crystal & space group & system & theory & result \\
\hline
orthorhombic Ca$_2$Si & - & - & Boltzmann equation in r2SCAN & Tr(κ$_L$)/3 (r2SCAN, T = 300 K) 2.42 W/m-K \\
Ca3UO6 & P21/c & temperature: 300 & Boltzmann equation in r2SCAN & Tr(κ$_L$)/3 (r2SCAN, T = 300 K) 1.6 W/m-K; smallest principal value of the lattice thermal conductivity tensor at 300 K from the Boltzmann transport equation with r²SCAN 1.46 W/m-K; κ$_L$ anisotropy (max/min) at 300 K from the r²SCAN phonon BTE 1.20; mode-averaged phonon linewidth normalized by frequency at 300 K with the r2SCAN meta-GGA 7.6 %; fractional contribution of intermode tunnelling to κ$_{ph}$ at T = 300 K from the phonon Boltzmann equation in r2SCAN 39 % \\